DFT results

| Crystal | Space group | Case | Method | Remark | Result |
|---|---|---|---|---|---|
| Ti2ZnMnO6 | R3 | +2.25% shear deformation between [1-100] and [11-20] | DFT-PBE | - | net moment 0.50 μB per atom |
| SnZrSr2O6 | P4/m | biaxially strained by +2% in the (001) plane | LAK | - | hole mass (harmonic mean over directions) 1.211 m_e |
| Au4PbSiP2Bi2 | Amm2 | - | rSCAN | - | calculated band gap 0.00 eV |
| AuMg2Ge | F-43m | - | DFT-PBE | - | lowest optical phonon at the zone centre (negative if imaginary) 52.27 cm⁻¹ |
| Sc2LaS4Br | P4/mmm | +1.5% shear deformation between [001] and [100] | DFT-HSE06 | - | calculated band gap 1.52 eV |
| BaSrRu2O6 | Fm-3m | - | revPBE | - | net moment 0.33 μB per atom |
| tantalum(IV) selenide (TaSe2) | - | atomically thin sheet | DFT-PBE | - | density of states within about 0.2 eV of the Fermi level 0.595 states/eV per atom; mean in-plane Young's modulus of the sheet 76.75 N/m |
| B2 CoFe | Pm-3m | -2% uniaxial strain along [110] | CHGNet 0.3.0 (machine-learned potential) | - | energy relative to the unstrained cell -2.892 meV/atom; uniaxial stress, positive in tension 1.705 GPa |
| Ge5C | P3m1 | - | DFT-r2SCAN | - | density of states within about 0.2 eV of the Fermi level 0.072 states/eV per atom |
| Al3Ag2 | P-3m1 | -3% [0001] uniaxial strain | DFT (LDA) | - | density of states within about 0.2 eV of the Fermi level 0.330 states/eV per atom |
| ordered Cd0.75Zn0.25S0.75Se0.25 | R3m | - | PBEsol+D3 | - | mean electron mass 0.12 electron masses |
| InGa2N3 | I-4m2 | +2% uniaxial strain along [001] | DFT-PBE | - | volume 13.4 Å³ per atom |
| Al2Ru4NbTi | R-3m | biaxially strained by -0.5% in the (0001) plane | DFT (LDA) | - | density of states within about 0.2 eV of the Fermi level 0.545 states/eV per atom |
| ordered Mg0.125Hg0.25Zn0.625Te | P3m1 | - | DFT-PBEsol | doubtful: the gap is so narrow that the bands may be inverted | mean electron mass 0.04 electron masses |
| Pt4GeSi3 | Pm | - | DFT-PBEsol | - | density 12.78 g/cm³; mean distance to the nearest neighbour 2.430 Å; lattice constant a 5.630 Å; lattice constant b 3.628 Å; lattice constant c 5.961 Å; β of the conventional cell 90.17 ° |
| Ni2PdZrSi4 | Pm | biaxially strained by +4.5% in the (001) plane | PET-OMat-S (machine-learned potential) | - | volume 14.5 Å³ per atom |
| Mo2HfN3 | C2/m | C2/m chemical order, 33% hetero-pairs | DFT-PBE | - | lattice constant a 12.54 Å; lattice constant b 2.955 Å; lattice constant c 7.661 Å; density 10.67 g/cm³; mean distance to the nearest neighbour 2.192 Å; β of the conventional cell 115.3 ° |
| AlGa2LuS6 | R3 | - | DFT-PBEsol | - | energy of formation -1.02 eV per atom |
| norsethite MgBaC2O6 | R-3m | initial space group R-3m | DFT (LDA) | - | calculated band gap 3.97 eV |
| TiBaN2 | P-6m2 | - | DFT (LDA) | - | density of states within about 0.2 eV of the Fermi level 0.784 states/eV per atom; mean Fermi velocity 2.320 10⁵ m/s; spin polarisation near the Fermi level 27.21 %; largest spin moment on one atom 0.450 μB |
| ordered Sn0.75Ge0.25O2 | Cmmm | - | DFT (LDA) | - | calculated smallest direct gap 0.465 eV |
| ordered AlSe0.75S0.25 | P3m1 | - | SevenNet-l3i5+D3(BJ) (machine-learned potential) | - | lowest optical phonon at the zone centre (negative if imaginary) 18.02 cm⁻¹ |
| BiMgSbSe4 | C2/m | +2% [100] uniaxial strain | DFT-PBE | doubtful: the differences between the cells may be largely numerical noise or rounding | mean electron mass 0.27 electron masses |
| Ni9Fe2Mn | P-3m1 | biaxially strained by +0.75% in the (0001) plane | DFT-PBEsol | - | density of states within about 0.4 eV of the Fermi level 0.845 states/eV per atom; spin polarisation near the Fermi level -35.56 %; largest spin moment on one atom 3.194 μB; energy relative to the unstrained cell 1.730 meV/atom; mean in-plane stress, positive in tension 3.317 GPa |
| Ga2AlN3 | P-3m1 | at 8 GPa | DFT (LDA) | doubtful | hole mass (harmonic mean over directions) 0.730 m_e |
| AlGaScN3 | I4mm | (001) in-plane biaxial strain of -3%, no out-of-plane cell relaxation | DFT-PBEsol | - | hole mass (harmonic mean over directions) 0.265 m_e; energy relative to the unstrained cell 30.97 meV/atom; mean in-plane stress, positive in tension -18.23 GPa |
| diantimony trisulfide (Sb2S3) | - | atomically thin sheet, both in-plane lattice constants changed by +0.75% | DFT-PBEsol | - | ionization potential 5.40 eV |
| ordered In0.5Ga0.5Sb | Cm | - | DFT-PBEsol | - | energy of formation -0.08 eV per atom |
| Ge2VSbSe5 | P3m1 | - | DFT (LDA) | - | net moment 0.22 μB per atom |
| FeAuK2H6 | P4/mmm | - | DFT-r2SCAN | - | density of states within about 0.2 eV of the Fermi level 0.370 states/eV per atom; spin polarisation near the Fermi level -67.49 %; largest spin moment on one atom 2.228 μB |
| α-elemental tin | Fd-3m | +1.6% [001] uniaxial strain | PET-OMAD-S (machine-learned potential) | - | energy relative to the unstrained cell 1.020 meV/atom; uniaxial stress, positive in tension 0.576 GPa |
| V2FeKO6 | P4mm | - | PBE+U | - | largest spin moment on one atom 4.170 μB |